First-principles data

When ferroelectric LiTaO3 (space group R3c) is calculated with r2SCAN, the frequency shift per unit pressure of the highest Gamma-point phonon is 3.15 cm⁻¹ per GPa, the −∂ln ω/∂ln V of the highest-frequency phonon at Γ is 0.46, the pressure coefficient of the highest-frequency Raman mode is 4.25 cm⁻¹ per GPa, the lowest Grüneisen coefficient of Brillouin-zone-centre vibrations with frequencies exceeding 50 cm⁻¹ is 0.46 and the B (hydrostatic compression) is 133 GPa.
When tetragonal BiOCl (space group #129) is calculated with HSE06, the calculated Eg (direct) is 4.12 eV. In the lab, it shows a smallest direct gap of 3.5 eV (298 K, optical absorption).
We ran r2SCAN on trigonal Rb2PtCd (space group #164) and found that its E_f is -0.15 eV atom⁻¹.
When NaLa2Si2Te2 (space group R-3m) is calculated with r2SCAN, the cell volume per atom is 28.5 Å³ per atom.
We ran r2SCAN on monoclinic NaZnInTe3 (space group #9) (temperature: 300) and found that its max. principal κL (300 K, BTE, r2SCAN) is 1.05 W/m·K, its mean κ_lat at room temperature with no phonon–isotope scattering (r2SCAN phonon BTE) is 0.98 W/m·K, its four-phonon scattering rate of heat-carrying phonons normalized to their total rate at room temperature (Boltzmann equation, r2SCAN functional) is 26 % and its cutoff MFP giving half of the total lattice thermal conductivity at room temperature by the BTE with the r2SCAN meta-GGA is 23.1 nm.
We ran HSE06 on ThO2 (space group Fm-3m) and found that its net magnetization is 0.00 μB per atom.
When KPt6B4 (space group P-3m1) is calculated with r2SCAN, the calculated band-gap energy is 0.00 eV.
When hexagonal ScAlO3 (space group #194) is calculated with r2SCAN, the r2SCAN-calculated ε_inf is 3.76.
When monoclinic NbTeI (space group #12) is calculated with r²SCAN+rVV10, the D_calc is 6.60 g/cm3, the ΔE vs. competing phases is 10 meV per atom, the E_coh is 4.19 eV atom⁻¹ and the DOS at the Fermi level is 0.34 per eV per atom.
When trigonal SrZn2N2 (space group #164) is calculated with HSE06, the assured m*_DOS,e (HSE06) is 0.17 mₑ, the p-type Fermi surface complexity factor calculated with the HSE06 hybrid functional is 2.5, the HSE06 density-of-states hole mass mdh is 1.40 mₑ, the hole mass mh along the lowest-mass direction with the HSE06 hybrid functional is 0.62 mₑ, the HSE06-calculated hole mass mh along the highest-mass direction is 1.32 mₑ and the HSE06 minimum direct VB1–VB2 splitting near the VBM is 0.00 eV.
When tetragonal YHfSb (space group #129) is calculated with r²SCAN+rVV10, the E_f is -0.87 eV atom⁻¹.
When tetragonal LiBaTeF (space group #129) is calculated with r2SCAN, the optical permittivity ε_opt is 4.35.